We ran PET-OMAD-S (machine-learned potential) on the (11-20) C7Si surface [No. 156] (6.6 Å thick layer) and found that its γ_surf is 2.1 J/m².
We ran PBE+D3(BJ) on a neutral missing tellurium atom (site 1 of 4) in Td-WTe2 (supercell of 24 atoms, under tellurium-rich conditions) and found that its defect formation energy is 2.5 eV.